Relaxed structures from a DFT study of P on Si's site at the C core of the Frank partial of vacancy type in SiC (P63mc)

They can include metastable forms and reference structures, such as a clean host or a free molecule. Learned potentials proposed many of the starting structures, and made any amorphous part.

The defect in the dipole's cell (C360PSi359, charge +1), relaxed in r2SCAN:
720
Lattice="15.9459 -19.0004 0.0069 16.0182 19.0004 0.1043 0 0 12.3107" pbc="T T T"
Si 19.473 -8.436 0.049
C 21.252 -9 0.052
C 14.196 -6.487 0.05
C 19.481 -6.549 0.072
Si 15.983 -5.93 0.069
Si 21.236 -5.867 0.075
C 16.031 -4.06 0.106
C 21.254 -4.001 0.095
C 10.707 -3.705 0.068
Si 17.796 -3.438 0.111
Si 12.551 -3.337 0.105
C 8.988 2.864 0.118
Si 21.249 3.991 0.147
C 10.689 5.604 0.117
Si 7.118 5.744 0.066
C 16.01 5.93 0.124
C 21.276 5.852 0.106
Si 12.461 6.376 0.12
Si 17.771 6.571 0.116
C 7.127 7.648 0.065
C 12.468 8.253 0.097
C 17.768 8.464 0.091
Si 10.661 8.681 0.087
Si 15.992 9.079 0.091
C 10.663 10.562 0.065
C 17.874 -1.565 0.151
C 12.69 -1.511 0.189
Si 10.982 -0.873 0.242
Si 16.135 -0.936 0.162
Si 21.359 -0.914 0.152
C 16.127 0.93 0.195
Si 14.392 1.55 0.209
Si 19.541 1.551 0.224
C 14.294 3.409 0.164
C 19.493 3.422 0.157
Si 10.741 3.75 0.154
Si 16.034 4.057 0.154
C 11.044 0.916 0.295
C 21.277 0.916 0.305
Si 9.235 1.034 0.398
P 6.329 0.245 1.249
C 4.54 -0.337 1.344
C 25.258 0.461 1.345
C 7.997 -3.317 1.404
C 2.636 -2.89 1.442
Si 4.467 -2.325 1.415
Si 0.787 0.328 1.423
C 16.78 -16.752 1.468
C 18.615 -14.202 1.519
C 13.232 -14.036 1.499
Si 15.028 -13.486 1.512
Si 20.402 -13.522 1.547
C 15.041 -11.569 1.542
C 9.73 -11.096 1.517
Si 13.285 -10.821 1.536
C 7.945 -8.384 1.5
Si 11.514 -8.146 1.538
C 6.165 -5.673 1.475
Si 7.971 -5.232 1.46
Si 24.229 -1.104 1.539
C 30.896 -0.304 1.536
Si 27.184 0.533 1.478
C 6.329 2.241 1.474
Si 2.654 2.882 1.467
C 20.401 -11.595 1.574
Si 18.606 -10.997 1.561
C 18.598 -9.099 1.581
C 13.265 -8.929 1.554
C 23.924 -8.751 1.601
Si 16.83 -8.457 1.577
Si 22.118 -8.307 1.596
C 16.845 -6.568 1.604
C 22.118 -6.44 1.611
C 11.519 -6.263 1.556
Si 18.611 -5.938 1.614
Si 13.341 -5.832 1.591
Si 23.866 -5.712 1.601
C 18.647 -4.065 1.643
C 13.398 -3.982 1.639
C 23.845 -3.892 1.598
Si 20.398 -3.405 1.643
Si 9.82 -3.011 1.611
Si 25.498 -2.977 1.592
C 29.111 -2.932 1.565
C 27.364 2.522 1.561
Si 29.184 3.028 1.574
Si 8.058 3.307 1.636
Si 23.877 3.801 1.577
C 8.025 5.21 1.619
C 23.932 5.648 1.588
Si 25.753 6.005 1.6
Si 9.781 6.098 1.648
Si 20.415 6.509 1.643
C 9.797 7.979 1.629
Si 7.982 8.373 1.606
C 15.123 8.423 1.635
C 20.417 8.392 1.621
Si 23.994 8.724 1.607
Si 13.33 8.942 1.631
Si 18.655 9.077 1.625
C 13.319 10.842 1.608
C 18.642 10.978 1.606
Si 11.51 11.298 1.602
Si 22.202 11.412 1.601
Si 16.858 11.634 1.603
C 11.496 13.214 1.589
C 16.844 13.56 1.582
Si 13.217 14.088 1.58
Si 18.641 14.173 1.575
Si 14.971 16.756 1.553
Si 15.184 -3.418 1.65
C 15.278 -1.554 1.699
C 20.492 -1.545 1.684
Si 13.553 -0.916 1.726
Si 18.733 -0.938 1.695
Si 16.961 1.562 1.733
C 11.679 3.32 1.706
C 16.896 3.438 1.697
C 22.093 3.36 1.691
Si 13.414 3.99 1.698
Si 18.642 4.056 1.692
C 13.372 5.841 1.664
C 18.641 5.932 1.658
Si 15.127 6.537 1.659
C 9.941 -1.177 1.81
C 13.569 0.926 1.757
C 18.697 0.927 1.753
Si 11.832 1.506 1.809
Si 22.168 1.515 1.883
C 8.762 -0.054 2.035
C 7.269 -0.509 2.568
Si 24.478 1.276 2.831
Si 7.173 -2.529 2.894
C 1.726 -0.322 2.949
Si 3.558 0.321 2.938
C 14.039 -16.69 3.003
Si 15.868 -16.095 3.013
C 15.912 -14.172 3.046
Si 12.38 -13.295 3.043
Si 8.848 -7.85 3.039
C 8.833 -5.947 3.016
Si 5.312 -4.956 3.007
C 5.345 -3 2.966
C 28.06 -0.268 3.039
C 3.579 2.24 3.001
Si 5.386 2.905 3.044
Si 17.708 -13.554 3.062
C 17.716 -11.638 3.093
C 12.383 -11.382 3.07
Si 15.941 -10.968 3.087
Si 21.264 -10.887 3.121
Si 10.636 -10.568 3.059
C 15.935 -9.074 3.109
C 21.252 -9 3.129
C 10.6 -8.675 3.07
Si 14.178 -8.365 3.101
Si 19.473 -8.436 3.127
Si 24.798 -8.042 3.141
C 14.196 -6.487 3.128
C 19.481 -6.549 3.15
C 24.8 -6.171 3.138
Si 15.983 -5.93 3.146
Si 10.663 -5.572 3.094
Si 26.521 -5.268 3.134
C 10.708 -3.705 3.145
Si 22.992 -3.317 3.136
C 26.494 -3.338 3.128
Si 28.158 -2.333 3.099
C 23.156 -1.421 3.11
Si 29.958 0.358 3.071
C 24.698 3.094 3.094
Si 26.542 3.327 3.111
C 5.384 4.859 3.075
C 26.6 5.249 3.135
Si 7.118 5.744 3.146
Si 23.074 6.331 3.139
C 7.127 7.649 3.142
C 23.077 8.206 3.145
C 10.663 10.562 3.143
C 21.304 10.849 3.143
C 15.974 10.983 3.146
Si 14.174 11.553 3.142
Si 19.537 11.585 3.141
C 14.148 13.495 3.122
C 19.529 13.509 3.119
Si 15.928 14.189 3.117
C 15.906 16.12 3.094
Si 17.728 16.752 3.084
Si 21.236 -5.867 3.153
C 16.031 -4.06 3.183
C 21.254 -4.001 3.173
Si 17.796 -3.438 3.189
Si 12.551 -3.337 3.182
C 17.874 -1.565 3.229
Si 16.135 -0.936 3.24
Si 21.359 -0.914 3.229
C 8.987 2.862 3.201
C 14.294 3.409 3.242
C 19.493 3.422 3.235
Si 10.74 3.748 3.234
Si 21.249 3.991 3.225
Si 16.034 4.057 3.232
C 10.688 5.603 3.195
C 16.01 5.93 3.202
C 21.276 5.852 3.184
Si 12.46 6.376 3.198
Si 17.771 6.571 3.194
C 12.468 8.253 3.175
C 17.768 8.464 3.168
Si 10.66 8.681 3.165
Si 21.321 8.956 3.156
Si 15.992 9.079 3.169
C 12.691 -1.511 3.265
Si 10.982 -0.873 3.318
C 16.126 0.93 3.272
Si 14.392 1.55 3.287
Si 19.541 1.551 3.301
C 11.042 0.916 3.372
C 21.277 0.916 3.383
Si 9.228 1.027 3.478
Si 6.331 0.258 4.326
C 4.487 -0.352 4.426
C 25.258 0.461 4.423
C 16.779 -16.752 4.546
Si 7.97 -5.225 4.535
C 7.996 -3.306 4.476
C 2.628 -2.899 4.52
Si 4.452 -2.306 4.499
Si 0.785 0.327 4.503
C 18.615 -14.2 4.597
C 13.232 -14.036 4.577
Si 15.028 -13.486 4.59
Si 20.403 -13.521 4.626
C 15.041 -11.569 4.62
C 20.402 -11.594 4.65
C 9.73 -11.096 4.595
Si 18.606 -10.997 4.639
Si 13.285 -10.821 4.613
C 13.265 -8.929 4.632
C 7.945 -8.384 4.577
Si 11.514 -8.146 4.615
C 11.519 -6.262 4.633
C 6.165 -5.671 4.553
C 29.111 -2.932 4.643
Si 24.229 -1.104 4.617
C 30.894 -0.305 4.612
Si 27.184 0.533 4.555
C 6.342 2.284 4.561
C 27.364 2.522 4.639
Si 2.653 2.883 4.552
Si 14.971 16.755 4.631
C 18.598 -9.099 4.659
C 23.924 -8.75 4.678
Si 16.83 -8.457 4.655
Si 22.118 -8.307 4.674
C 16.844 -6.568 4.682
C 22.118 -6.44 4.688
Si 18.611 -5.938 4.692
Si 13.341 -5.832 4.669
Si 23.866 -5.712 4.678
C 18.647 -4.065 4.721
C 13.397 -3.982 4.717
C 23.845 -3.892 4.675
Si 15.184 -3.418 4.728
Si 20.397 -3.405 4.72
Si 9.82 -3.01 4.687
Si 25.498 -2.977 4.67
Si 29.184 3.028 4.652
Si 8.039 3.312 4.714
Si 23.877 3.801 4.655
C 8.027 5.216 4.697
C 23.932 5.649 4.665
C 13.372 5.84 4.741
C 18.641 5.932 4.736
Si 25.753 6.005 4.678
Si 9.779 6.098 4.726
Si 15.127 6.537 4.737
Si 20.415 6.509 4.721
C 9.797 7.979 4.706
Si 7.982 8.373 4.684
C 15.123 8.423 4.712
C 20.417 8.392 4.699
Si 23.994 8.724 4.685
Si 13.33 8.942 4.709
Si 18.655 9.077 4.703
C 13.319 10.841 4.685
C 18.641 10.978 4.683
Si 11.51 11.298 4.679
Si 22.202 11.414 4.679
Si 16.857 11.633 4.681
C 11.496 13.214 4.666
C 16.841 13.557 4.66
Si 13.217 14.088 4.658
Si 18.637 14.172 4.654
C 15.277 -1.554 4.777
C 20.491 -1.545 4.762
Si 13.552 -0.916 4.804
Si 18.733 -0.938 4.773
C 13.568 0.926 4.835
C 18.697 0.927 4.83
Si 16.96 1.562 4.811
C 11.679 3.319 4.784
C 16.896 3.438 4.774
C 22.093 3.36 4.768
Si 13.413 3.99 4.776
Si 18.642 4.056 4.769
C 9.949 -1.179 4.886
Si 11.83 1.505 4.888
Si 22.168 1.515 4.96
C 8.762 -0.069 5.117
C 7.28 -0.56 5.675
Si 24.478 1.276 5.909
C 5.343 -3.001 6.043
Si 7.176 -2.509 5.975
C 1.715 -0.324 6.031
Si 3.554 0.309 6.002
C 14.039 -16.691 6.081
Si 15.867 -16.095 6.091
C 15.912 -14.172 6.124
Si 17.709 -13.553 6.14
Si 12.38 -13.295 6.121
C 12.383 -11.382 6.148
Si 10.636 -10.567 6.137
C 10.6 -8.674 6.147
Si 8.847 -7.848 6.116
C 8.832 -5.944 6.093
Si 5.31 -4.949 6.084
C 28.06 -0.269 6.116
Si 29.957 0.357 6.149
C 3.581 2.239 6.078
Si 5.396 2.913 6.111
C 17.716 -11.637 6.171
Si 15.941 -10.968 6.164
Si 21.264 -10.886 6.199
C 15.935 -9.074 6.186
C 21.252 -9 6.207
Si 14.178 -8.365 6.178
Si 19.473 -8.435 6.204
Si 24.798 -8.042 6.218
C 14.196 -6.487 6.206
C 19.481 -6.548 6.228
C 24.8 -6.171 6.216
Si 15.983 -5.93 6.224
Si 21.236 -5.867 6.23
Si 10.662 -5.571 6.172
Si 26.521 -5.268 6.212
C 10.708 -3.705 6.223
Si 22.992 -3.317 6.214
C 26.494 -3.338 6.205
Si 28.157 -2.333 6.177
C 23.156 -1.421 6.188
C 24.698 3.094 6.172
Si 26.542 3.327 6.188
C 5.381 4.869 6.158
C 26.601 5.249 6.212
Si 7.117 5.747 6.223
Si 23.074 6.331 6.216
C 7.127 7.652 6.22
C 23.076 8.207 6.222
C 17.768 8.464 6.246
Si 10.66 8.681 6.243
Si 21.321 8.956 6.233
Si 15.991 9.078 6.246
C 10.663 10.562 6.22
C 21.304 10.849 6.22
C 15.974 10.982 6.224
Si 14.174 11.552 6.22
Si 19.537 11.586 6.218
C 14.147 13.494 6.2
C 19.528 13.508 6.196
Si 15.927 14.187 6.195
C 15.902 16.118 6.172
Si 17.723 16.75 6.162
C 16.031 -4.059 6.261
C 21.254 -4.001 6.251
Si 17.796 -3.438 6.267
Si 12.55 -3.336 6.26
C 17.873 -1.565 6.307
C 12.691 -1.51 6.344
Si 16.134 -0.936 6.318
Si 21.359 -0.914 6.307
C 8.986 2.863 6.275
C 14.294 3.409 6.319
C 19.493 3.422 6.313
Si 10.736 3.747 6.311
Si 21.249 3.991 6.303
Si 16.034 4.056 6.31
C 10.688 5.603 6.272
C 16.01 5.93 6.279
C 21.276 5.852 6.262
Si 12.459 6.375 6.275
Si 17.771 6.571 6.271
C 12.468 8.253 6.252
Si 10.982 -0.871 6.396
C 16.126 0.93 6.35
Si 14.391 1.55 6.365
Si 19.541 1.551 6.379
C 11.04 0.917 6.452
C 21.277 0.916 6.46
Si 9.222 1.024 6.551
Si 6.347 0.236 7.379
C 4.489 -0.356 7.5
C 25.258 0.461 7.5
C 16.779 -16.752 7.624
C 6.164 -5.672 7.63
Si 7.969 -5.224 7.614
C 7.996 -3.314 7.556
C 2.626 -2.901 7.597
Si 4.451 -2.307 7.571
Si 0.782 0.326 7.58
Si 27.185 0.532 7.633
C 6.346 2.284 7.634
Si 2.656 2.881 7.625
C 18.615 -14.2 7.675
C 13.232 -14.036 7.655
Si 15.028 -13.486 7.668
Si 20.402 -13.517 7.703
C 15.041 -11.569 7.698
C 20.401 -11.59 7.73
C 9.73 -11.096 7.672
Si 18.606 -10.996 7.717
Si 13.285 -10.821 7.691
C 18.598 -9.098 7.736
C 13.265 -8.928 7.71
Si 16.829 -8.457 7.732
C 7.945 -8.383 7.655
Si 11.514 -8.145 7.693
C 11.519 -6.262 7.711
Si 13.34 -5.831 7.747
Si 25.498 -2.977 7.747
C 29.11 -2.933 7.721
Si 24.229 -1.104 7.694
C 30.891 -0.305 7.691
C 27.364 2.522 7.717
Si 29.184 3.028 7.729
Si 23.877 3.801 7.732
C 23.932 5.649 7.743
C 11.496 13.213 7.744
C 16.84 13.556 7.737
Si 13.216 14.088 7.735
Si 18.636 14.172 7.73
Si 14.969 16.755 7.708
C 23.924 -8.749 7.756
Si 22.118 -8.307 7.751
C 16.844 -6.568 7.76
C 22.118 -6.44 7.766
Si 18.611 -5.938 7.77
Si 23.866 -5.712 7.756
C 18.647 -4.065 7.799
C 13.397 -3.982 7.795
C 23.845 -3.892 7.753
Si 15.183 -3.418 7.806
Si 20.397 -3.405 7.798
Si 9.816 -3.01 7.765
C 20.491 -1.545 7.84
Si 8.037 3.31 7.787
C 22.093 3.36 7.846
Si 18.642 4.056 7.847
C 8.028 5.217 7.774
C 13.372 5.84 7.819
C 18.641 5.932 7.814
Si 25.753 6.005 7.756
Si 9.778 6.098 7.802
Si 15.127 6.536 7.814
Si 20.415 6.509 7.798
C 9.797 7.98 7.784
Si 7.982 8.374 7.761
C 15.123 8.423 7.79
C 20.417 8.392 7.776
Si 23.994 8.725 7.762
Si 13.33 8.941 7.787
Si 18.655 9.077 7.78
C 13.319 10.841 7.763
C 18.641 10.977 7.761
Si 11.51 11.298 7.757
Si 22.202 11.415 7.756
Si 16.857 11.633 7.759
C 15.277 -1.554 7.855
Si 13.551 -0.915 7.882
Si 18.733 -0.938 7.85
C 13.567 0.926 7.914
C 18.697 0.927 7.908
Si 16.96 1.562 7.888
C 11.679 3.32 7.862
C 16.896 3.438 7.852
Si 13.412 3.99 7.853
C 9.945 -1.179 7.965
Si 11.829 1.506 7.964
Si 22.168 1.515 8.038
C 8.758 -0.07 8.204
C 7.276 -0.559 8.766
Si 7.175 -2.513 9.049
Si 24.478 1.276 8.986
C 5.343 -3.003 9.12
C 1.716 -0.324 9.108
Si 3.557 0.308 9.068
C 14.039 -16.691 9.159
Si 15.868 -16.096 9.168
C 15.912 -14.172 9.202
Si 17.709 -13.554 9.217
Si 12.38 -13.295 9.198
C 17.716 -11.637 9.249
C 12.383 -11.382 9.225
Si 15.941 -10.968 9.242
Si 10.636 -10.567 9.215
C 10.6 -8.675 9.225
Si 8.847 -7.848 9.194
C 8.832 -5.946 9.171
Si 10.661 -5.571 9.25
Si 5.31 -4.95 9.16
C 28.06 -0.269 9.195
Si 29.958 0.357 9.228
C 3.582 2.238 9.154
Si 5.398 2.912 9.177
C 24.698 3.094 9.249
C 5.382 4.868 9.235
Si 17.723 16.75 9.237
Si 21.264 -10.886 9.277
C 15.935 -9.074 9.264
C 21.252 -9 9.285
Si 14.178 -8.365 9.256
Si 19.473 -8.435 9.282
Si 24.798 -8.042 9.296
C 14.196 -6.487 9.283
C 19.481 -6.548 9.305
C 24.8 -6.171 9.294
Si 15.983 -5.93 9.302
Si 21.236 -5.867 9.308
Si 26.521 -5.268 9.29
C 16.031 -4.06 9.339
C 21.254 -4.001 9.328
C 10.707 -3.705 9.301
Si 17.796 -3.438 9.344
Si 12.549 -3.336 9.338
Si 22.992 -3.317 9.292
C 26.494 -3.338 9.283
Si 28.157 -2.333 9.255
C 23.156 -1.421 9.266
Si 26.542 3.327 9.266
C 26.6 5.249 9.29
C 10.689 5.604 9.35
Si 7.117 5.747 9.299
C 21.276 5.852 9.339
Si 23.074 6.331 9.294
Si 17.771 6.571 9.349
C 7.127 7.651 9.298
C 23.077 8.207 9.3
C 12.468 8.253 9.33
C 17.768 8.464 9.324
Si 10.661 8.682 9.32
Si 21.321 8.956 9.31
Si 15.991 9.078 9.324
C 10.663 10.562 9.298
C 21.303 10.848 9.297
C 15.974 10.982 9.302
Si 14.174 11.552 9.297
Si 19.537 11.585 9.295
C 14.147 13.494 9.277
C 19.527 13.507 9.273
Si 15.927 14.187 9.272
C 15.903 16.118 9.25
C 17.874 -1.565 9.385
C 12.688 -1.51 9.423
Si 16.134 -0.935 9.396
Si 21.359 -0.914 9.385
C 16.126 0.93 9.428
Si 14.392 1.55 9.442
C 8.987 2.865 9.352
C 14.294 3.409 9.397
C 19.493 3.422 9.39
Si 10.736 3.748 9.387
Si 21.249 3.991 9.38
Si 16.034 4.057 9.387
C 16.01 5.93 9.357
Si 12.46 6.376 9.353
Si 10.978 -0.871 9.474
C 11.04 0.917 9.53
C 21.277 0.916 9.538
Si 19.541 1.551 9.457
Si 9.224 1.03 9.627
Si 6.339 0.25 10.437
C 7.996 -3.314 10.635
Si 4.452 -2.309 10.644
C 4.492 -0.355 10.575
C 25.258 0.461 10.578
C 16.78 -16.752 10.701
C 13.231 -14.036 10.732
Si 15.028 -13.486 10.745
C 7.945 -8.384 10.732
C 6.164 -5.674 10.707
Si 7.969 -5.228 10.692
C 2.628 -2.9 10.675
Si 0.788 0.326 10.657
Si 27.184 0.533 10.711
C 6.346 2.281 10.709
Si 2.654 2.882 10.696
C 18.616 -14.201 10.752
Si 20.404 -13.522 10.78
C 15.041 -11.569 10.775
C 20.402 -11.594 10.809
C 9.73 -11.096 10.75
Si 18.607 -10.997 10.795
Si 13.285 -10.821 10.768
C 18.598 -9.099 10.814
C 13.265 -8.929 10.787
C 23.924 -8.75 10.834
Si 16.83 -8.457 10.81
Si 22.118 -8.307 10.829
Si 11.514 -8.146 10.771
C 16.845 -6.568 10.837
C 22.118 -6.44 10.844
C 11.519 -6.263 10.789
Si 18.611 -5.938 10.847
Si 13.34 -5.832 10.824
Si 23.866 -5.712 10.834
C 23.845 -3.892 10.831
Si 9.817 -3.011 10.844
Si 25.498 -2.977 10.825
C 29.111 -2.932 10.799
Si 24.228 -1.104 10.772
C 30.896 -0.305 10.771
C 27.364 2.522 10.795
Si 29.184 3.028 10.807
Si 23.877 3.801 10.81
C 23.932 5.649 10.821
Si 25.753 6.005 10.833
Si 7.982 8.373 10.839
Si 23.994 8.724 10.84
C 13.319 10.841 10.841
C 18.641 10.977 10.839
Si 11.51 11.298 10.835
Si 22.202 11.413 10.833
Si 16.857 11.633 10.836
C 11.496 13.214 10.822
C 16.841 13.557 10.815
Si 13.217 14.088 10.813
Si 18.636 14.171 10.806
Si 14.971 16.755 10.786
C 18.647 -4.065 10.876
C 13.397 -3.982 10.872
Si 15.184 -3.418 10.884
Si 20.398 -3.405 10.876
C 15.277 -1.554 10.932
C 20.492 -1.545 10.917
Si 18.733 -0.938 10.928
Si 8.039 3.312 10.862
C 11.68 3.32 10.939
C 16.896 3.438 10.93
C 22.093 3.36 10.924
Si 13.413 3.99 10.93
Si 18.642 4.056 10.925
C 8.028 5.216 10.851
C 13.372 5.841 10.897
C 18.641 5.932 10.891
Si 9.779 6.099 10.879
Si 15.127 6.537 10.892
Si 20.415 6.509 10.876
C 9.797 7.98 10.862
C 15.123 8.423 10.868
C 20.417 8.392 10.854
Si 13.33 8.942 10.864
Si 18.655 9.077 10.858
C 9.942 -1.179 11.049
Si 13.552 -0.916 10.959
C 13.569 0.926 10.991
C 18.697 0.927 10.986
Si 11.832 1.507 11.04
Si 16.961 1.562 10.966
Si 22.168 1.515 11.116
C 8.751 -0.068 11.286
C 7.287 -0.561 11.813
Si 7.18 -2.537 12.135
Si 3.567 0.318 12.133
Si 24.478 1.276 12.064
C 14.039 -16.69 12.236
Si 15.868 -16.095 12.245
C 8.832 -5.947 12.249
Si 5.311 -4.957 12.237
C 5.347 -3.004 12.196
C 1.732 -0.323 12.191
C 3.581 2.238 12.229
Si 5.389 2.902 12.241
C 15.912 -14.172 12.279
Si 17.708 -13.554 12.294
Si 12.38 -13.295 12.276
C 17.716 -11.638 12.326
C 12.383 -11.382 12.303
Si 15.941 -10.968 12.32
Si 10.636 -10.568 12.292
C 15.935 -9.074 12.342
C 10.6 -8.675 12.303
Si 14.178 -8.365 12.333
Si 8.848 -7.85 12.271
Si 10.662 -5.572 12.327
Si 28.158 -2.333 12.333
C 23.156 -1.421 12.343
C 28.061 -0.269 12.272
Si 29.958 0.357 12.305
C 24.698 3.094 12.327
Si 26.542 3.327 12.344
C 5.386 4.856 12.317
Si 15.929 14.189 12.35
C 15.907 16.12 12.328
Si 17.728 16.751 12.314
Si 21.264 -10.887 12.355
Si 24.798 -8.042 12.374
C 24.8 -6.171 12.372
Si 26.521 -5.268 12.367
Si 22.992 -3.317 12.369
C 26.494 -3.338 12.361
C 26.6 5.249 12.368
Si 23.074 6.331 12.372
C 23.077 8.206 12.378
Si 21.321 8.956 12.388
C 21.304 10.848 12.375
C 15.975 10.983 12.38
Si 14.174 11.553 12.375
Si 19.537 11.584 12.373
C 14.148 13.495 12.355
C 19.528 13.508 12.351
